Task: estimate the RPBE on r²SCAN+rVV10 geometries result for a shorted Rh(110)/t-Hf$_{0.5}$Zr$_{0.5}$O$_2$(100) (P42/nmc)/Rh(110) capacitor (8 cation planes thick, ordered alloy, clamped to the polar phase's lattice, pseudocubic indices, fourfold axis in the plane along the polar phase's long axis, fcc Rh strained to fit the film, abrupt single-domain model) (remark: not checked against measurements; the film didn't stay uniform, so its phase and any polarization are only the starting ones).
Answer: excess energy over the otherwise identical capacitor with a polar film 33 meV per formula unit

Task: estimate the binary-encounter-Bethe (BEB) theory on G0W0 levels//ωB97X-D3(BJ) result for gaseous SiH(OH) (name: hydrido(hydroxo)silicon) (remark: this method missed its lab check).
Answer: peak value of the total electron ionisation cross-section Q$_{ion}$ 5.92 Å²

Task: estimate the ωB97X-D3(BJ) result for gaseous Cr(CO)4(NCMe) (name: (acetonitrile)tetracarbonylchromium).
Answer: largest angle subtended at Cr by C and N 167 deg

Q: What does r²SCAN give for Al-site Ni at the symmetric tilt grain boundary with (112) boundary plane and [1-10] tilt axis in θ-CuAl$_2$ (solute at its minimum-energy site, area per solute 0.83 nm²)?
A: The minimum Ni-Al distance from the solute is 2.32 Å, the minimum Ni-Cu distance from the solute is 2.47 Å and the Voronoi cell volume of the Ni solute is 12.6 Å^3.

Task: estimate the HSE06-D3(BJ) on r²SCAN+rVV10 geometries result for a bilayer of H-WSTe (S-W-Te from the bottom) on H-WSTe (Te-W-S from the bottom) midway between AbA BaB and AbA CbC stacking (stacking listed bottom to top, anions in uppercase) (remark: not checked against measurements; sensitive to the layer spacing, which this method didn't relax).
Answer: energy relative to AbA BaB stacking 21.62 meV per unit cell

Q: What does RPBE on r²SCAN geometries give for an extra P atom in amorphous Ti47N33O20 (relaxed from the largest voids, mean over sites) (remark: not checked against measurements; a learned potential made the glass; the glass settled further at some sites)?
A: The solution energy relative to bulk P is 0.09 eV.

Q: What does r²SCAN give for C on O's site next to Ta on Hf's site in HfZrO4 (Pc) (polar orthorhombic phase, Hf and Zr in alternate (001) planes, charge -1, on the O site with 2 Hf at 2.12 to 2.24 Å and 2 Zr at 2.15 to 2.26 Å) (remark: such values missed their lab check)?
A: The O 1s binding energy shift relative to defect-free bulk in the initial-state approximation (single atom 3.3 Å from the defect centre) is -0.19 eV, the O 1s binding-energy shift from the defect-free crystal in the initial-state approximation (average of 2 atoms 3.4 Å from the defect center) is -0.21 eV, the O 1s binding energy shift relative to defect-free bulk in the initial-state approximation (single atom 3.5 Å from the defect centre) is -0.21 eV, the O 1s binding energy shift relative to defect-free bulk in the initial-state approximation (single atom 3.9 Å from the defect centre) is -0.22 eV, the O 1s binding energy shift relative to defect-free bulk in the initial-state approximation (single atom 4.7 Å from the defect centre) is -0.25 eV and the O 1s binding energy shift relative to defect-free bulk in the initial-state approximation (single atom 4.9 Å from the defect centre) is -0.26 eV.

Task: estimate the ωB97M-V//ωB97X-D3(BJ) result for the product complex of the gas-phase ligand exchange Rh(hfac)(CO)2 + SiH(CH3)3 → RhH(CO)2 + Si(CH3)3(OC(CF3)(CHC(CF3)(O))) (singlet; hfac: hexafluoroacetylacetonate) (remark: not checked against measurements).
Answer: enthalpy at 298 K with respect to the infinitely separated reactants 15.9 kJ/mol

Task: estimate the RPBE result for SrF2 (Fm-3m) (fluorite-type structure, in tension along [110], other stresses relaxed).
Answer: tensile stress (true) at 1% extension 0.65 GPa, tensile stress (true) at 2.5% extension 1.57 GPa, tensile stress (true) at 5% extension 2.95 GPa, tensile stress (true) at 7.5% extension 4.10 GPa, tensile stress (true) at 10% extension 5.04 GPa and tensile stress (true) at 12.5% extension 5.80 GPa

Q: What does r²SCAN give for wurtzite CdS, space group P6₃mc (No. 186), doped with Al at 2.78% of the Cd sites (5.5×10^20 cm^-3) (neutral dopant repeated periodically, cell clamped at the dopant-free r2SCAN+rVV10 lattice, SO coupling ignored) (remark: the same calculation in HSE06 missed its lab check)?
A: The optical effective mass along the c axis (undoped host, rigid bands, same electron concentration) is 0.354 m_0 and the m$_{opt}$,⊥c (undoped host, RBA, matched electron concentration) is 0.387 m_0.

Task: estimate the HSE06 on r²SCAN geometries result for an O atom (bonded to 1 In and 2 Ga at 1.84 to 2.24 Å) in amorphous oxide with a metal composition of In:Ga:Zn = 1:4:1 (pristine structure from quench run 8) (remark: such values missed their lab check; a learned potential made the glass).
Answer: C_Q(¹⁷O) 4.30 MHz

Task: estimate the PBEsol at r²SCAN's lattice result for a substitutional P impurity at the Ga site in gallium monoarsenide (charge +2, Td symmetry, local vibrational mode: the only one, 3-fold degenerate).
Answer: harmonic vibrational frequency (64-site supercell, single k-point) 331 1/cm

Task: estimate the HISS result for the oxygen vacancy with an added fluorine atom near the interface of orthorhombic Hf$_{0.5}$Zr$_{0.5}$O$_2$(100) deposited on amorphous SiO$_2$ (1.8 Å deep in the o-phase Hf$_{0.5}$Zr$_{0.5}$O$_2$, relative to interface 1) (remark: one site in one model; not checked against measurements).
Answer: E$_b$(F) at constant q = +1 (vs. free F atom, E$_b$ > 0 means bound) 7.12 eV, E$_b$(F) at constant q = 0 (vs. free F atom, E$_b$ > 0 means bound) 6.11 eV, E$_b$(F) at constant q = -1 (vs. free F atom, E$_b$ > 0 means bound) 5.58 eV and binding energy (positive if bound) relative to a free F atom (Fermi level at the CBM of orthorhombic Hf0.5Zr0.5O2) 5.05 eV

Q: What does r²SCAN+rVV10 give for a wurtzite-phase Al$_{0.67}$Sc$_{0.33}$N(0001) layer between two molybdenum (110) contacts held at the same potential (8 cation planes thick, ordered alloy with zigzag chains of the rarer cation, bcc Mo strained to fit the film, abrupt single-domain model, with 1/3 N removed for each outermost cation at its top interface, polarized away from the top interface, at the interface that the polarization points toward) (remark: not checked against measurements)?
A: The distance between the film's outermost cation plane and the first electrode plane is 2.59 Å, the electrode rumpling (first atomic layer) is 0.42 Å, the area-normalized Bader charge of the adjacent half-electrode is -3.25 e/nm², the mean QTAIM charge of the outermost N atoms in the film is -2.21 e and the furthest extent of the film's nitrogen beyond its last cation layer towards the electrode is -0.34 Å.

Task: estimate the optB86b-vdW on r²SCAN geometries result for a substitutional Sc impurity at the Al site in AlNTi$_2$ (P6$_3$/mmc, No. 194) (remark: not checked against measurements).
Answer: defect formation energy of dissolved Sc, chemical potentials fixed by bulk Sc and bulk Al 1.16 eV

Q: What does r²SCAN+rVV10 give for a surface O atom (bonded to 2 Hf, and to B of the adsorbate; 0.1 Å below the adsorbate-free surface's top heavy atom) beside intact adsorbed BCl3 on fluorinated monoclinic HfO2(001), with 7.6 bridging F per nm² (coverage 0.95 per nm²) (remark: one of several forms of this termination; the surface is metastable, as it has a lower form; partly dissociated, with a bond stretched by over 18%)?
A: The minimum O–Hf bond length is 2.09 Å, the max. O-Hf bond distance is 2.11 Å and the surface–adsorbate O–B bond length is 1.45 Å.

Q: What does HSE06+D3(BJ) give for an O dangling bond (backed by one Al) with added H near the interface of amorphous Al2O3 on monolayer MoS2 (0.3 Å deep in a-Al$_2$O$_3$, measured from interface 2) (remark: one site in one model; includes a wider rearrangement of the stack; a lower structure may be missing; not checked against measurements)?
A: The binding energy (positive if bound) relative to interstitial H 6.5 Å into the amorphous Al2O3 (Fermi level at mid-gap of monolayer MoS2) is 1.07 eV.

Q: What does r²SCAN+rVV10 give for a Cl atom (in ClH2Si; bonded to Si; accepting 2 H bonds from N) of the adsorbed product of the step N-H* + SiH2Cl2 → N-SiH2Cl* + HCl on (111)-oriented TiN with one NH on every N site of the next growth layer (surface coverage 1.08 nm⁻²) (remark: an idealized termination; the product may have lower forms)?
A: The bonded Cl–Si distance is 2.11 Å, the length of the shortest hydrogen bond accepted from N (H to acceptor) is 2.55 Å and the Δz above the uppermost heavy atom of the adsorbate-free surface is 2.8 Å.

Task: estimate the rev-vdW-DF2 result for CHOH* on Ru(10-15) bearing 1.2 pre-adsorbed 1,3-cyclohexadiene (chd) molecules per nm² (1.69 nm² cell, chd: 1,3-cyclohexadiene).
Answer: shortest C–Ru bond length between adsorbate and surface 2.05 Å, carbon–hydrogen bond length in the adsorbate 1.11 Å, carbon–oxygen bond length in the adsorbate 1.39 Å and oxygen–hydrogen bond length in the adsorbate 0.99 Å

Q: What does r²SCAN give for a substitutional Fe impurity at the Y site in cubic yttrium sesquioxide (at the Y site with 6 O neighbors (average distance 2.28 Å), spin moment 4 μB in the +1 charge state and 5 μB in the 0 charge state) (remark: such values missed their lab check)?
A: The effective vibrational energy ħΩ of the charge +1 state along the +1/0 configuration coordinate is 38 meV, the Franck–Condon relaxation energy in charge state 0 after a vertical transition from charge state +1 is 1.31 eV, the Huang-Rhys parameter for charge state 0, from the relaxed geometry of charge state +1 is 34, the effective vibrational energy ħΩ of the charge 0 state along the +1/0 configuration coordinate is 34 meV and the emission linewidth at 0 K for electron capture by the +1 charge state is 0.61 eV.

Task: estimate the rev-vdW-DF2 result for Co(CH3N(CH2)CH2CH2N(CH3)CH3) adsorbed on Al/Co-terminated CoAl(110) precovered with 4.4 AlCl per nm² (slab area 0.91 × 10⁻¹⁴ cm² per cell).
Answer: shortest bond between an Co atom of the adsorbate and an Co atom of the surface 2.39 Å, shortest Co–Al bond length between adsorbate and surface 2.69 Å, cobalt–carbon bond length in the adsorbate 1.93 Å, longest intra-adsorbate Co-N bond length 2.21 Å, longest intra-adsorbate C-N bond length 1.48 Å and C–C bond length in the adsorbate 1.51 Å

Q: What does RPBE give for grain-boundary diffusion of Al in the fcc Ir Σ5 (001) twist boundary (remark: the same calculation in r2SCAN missed its lab check)?
A: The activation energy for migration of the Al–vacancy pair on Ir sites along [310] is 1.04 eV, the activation energy for migration of the Al–vacancy pair on Ir sites along [-130] is 1.06 eV, the diffusion barrier of the Al interstitial or interstitialcy along [310] is 1.18 eV and the diffusion barrier of the Al interstitial or interstitialcy along [-130] is 1.16 eV.

Q: What does HSE06 on r²SCAN geometries give for an O atom (bonded to 3 In and 1 Zn; 2.43 Å from the defect) at interstitial H (charge -1; as H on metal; nearest metals Zn at 1.7 Å, Ga at 2.0 Å, In at 2.2 Å, In at 2.3 Å and Zn at 2.9 Å) in amorphous oxide with a metal composition of In:Ga:Zn = 2:3:1 (remark: such values missed their lab check; a learned potential made the glass; usually not the lowest form at this charge)?
A: The C_Q(¹⁷O) is -2.28 MHz.

Task: estimate the r²SCAN on r²SCAN+rVV10 geometries result for a C atom (bonded to H, 2 C and Hf; one of 5 alike) of intact adsorbed HfCp(NMe2)3 on clean InP(110) slab (surface coverage 0.68 nm⁻²).
Answer: Bader atomic charge q(C) in the electronic ground state -0.15 e, atoms-in-molecules (AIM) charge on C with the core vacancy present and its charge counted -1.27 e, extra electrons in the adsorbate's Bader volumes with the core hole relative to the ground state (overestimate of charge transfer) 0.13 and spread of the C 1s initial-state shifts across like atoms (highest minus lowest) 0.22 eV

Task: estimate the r²SCAN+rVV10//rev-vdW-DF2 result for the reaction SiH2I2* → SiH2I* + I* on Si-terminated PtSi(011) (axes b < a < c) precovered with 6.3 I per nm² (slab area 1.58 × 10⁻¹⁴ cm² per cell) (remark: not checked against measurements; the surface itself rearranges).
Answer: ΔE$_{rxn}$ (species adsorbed separately) 1.12 eV

Q: What does r²SCAN give for an O atom (bonded to 4 Zn; 3.38 Å from the defect) at an O vacancy (charge 0; the missing O was bonded to 1 Ga and 3 Zn; nearest metals Zn at 1.4 Å, Zn at 1.8 Å, Zn at 1.9 Å, Ga at 3.0 Å and Zn at 3.4 Å) in amorphous oxide of Ga and Zn in the atomic ratio 1:5 (remark: not checked against measurements; a learned potential made the glass; includes a lasting rearrangement of the glass; with the core hole its sign may differ)?
A: The O 1s XPS binding energy shift (initial-state approximation) referenced to the mean of all O sites in the defect-free film is 0.05 eV and the defect-induced initial-state shift in the O 1s binding energy of the same atom is -0.02 eV.

Task: estimate the DD-r²SCAN result for a substitutional vanadium impurity at the Ge site in rutile germanium(IV) oxide (net magnetization 0 μB (q = +1), 1 μB (q = 0)) (remark: such barriers missed their lab check, and real ones can be far lower).
Answer: classical barrier to electron trapping by the defect in charge state +1, from configuration-coordinate curves 1.37 eV, nonradiative electron capture barrier in the Marcus approximation, charge state +1 before capture 2.08 eV, classical hole trapping barrier from configuration-coordinate potential energy curves, defect charge 0 before capture 0.01 eV and Marcus barrier for hole capture in charge state 0 0.00 eV

Task: estimate the ωB97X-D3(BJ) result for the activated complex in the gas-phase protolytic reaction between HfI$_4$ and CH$_3$SH that yields Hf(CH$_3$S)I$_3$ and HI (on the singlet surface).
Answer: distance between the H and I atoms of the bond being made 1.67 Å and Mayer bond index for the forming H-I bond 0.79

Task: estimate the r²SCAN result for cleavage through a sheet of Ca on Al sites in the (01-12) plane of Al2O3 (R-3c) (corundum-type structure, 2.05 Ca per nm² or 1 per 2 primitive cells of the plane, neutral cell, cut between atomic planes 1.35 Å apart, with O outermost on both sides) (remark: not checked against measurements).
Answer: change in unrelaxed cleavage energy per Ca atom with respect to the pristine crystal -1.23 eV, maximum traction under rigid separation 39.5 GPa and relative shift of the maximum traction from the pure-crystal value -8.4 %

Q: What does ωB97X-D3(BJ) give for the gas-phase ligand exchange MoHCp(CO)3 + Al(CH3)3 → MoH(CH3)(CO)3 + Al(CH3)2Cp?
A: The Mo-C bond length in the first product (bond formed by the reaction) is 2.10 Å, the MBO of the newly formed Mo–C bond in product 1 is 0.95, the Hirshfeld charge of Mo in the first product is 0.44 e, the newly formed Al–C bond distance in product 2 is 2.26 Å, the MBO of the newly formed Al–C bond in product 2 is 1.88 and the Hirshfeld atomic charge of Al in the second reaction product is 0.50 e.

Q: What does binary-encounter-Bethe (BEB) theory on G0W0 levels//ωB97X-D3(BJ) give for gaseous InCl(OMe) (name: chloro(methoxo)indium) (remark: not checked against measurements)?
A: The total electron impact ionisation cross-section at 70 eV is 12.7 Å², the total electron impact ionisation cross-section at 100 eV is 12.5 Å², the total electron impact ionisation cross-section at 200 eV is 10.2 Å², the total electron impact ionisation cross-section at 500 eV is 6.19 Å² and the total electron impact ionisation cross-section at 1000 eV is 3.81 Å².

Q: What does rev-vdW-DF2 give for an ordered monolayer of the carboxylic acid C19H38O2 (R-COOH → RCOO* + H*, R = octadecyl, H* on a surface anion) on unmodified AlN (10-10) surface (2.59 × 10¹⁴ molecules/cm², 2 per cell) (remark: this kind of calculation missed its lab check; such tilts were far too large)?
A: The average tilt of the tails away from the perpendicular to the surface is 62 deg.